GaIr$_{2}$Ta (100) surface [I4/mmm, no. 139], 8.0 Å film by PBEsol -> γ$_{surf}$ 2.78 J m-2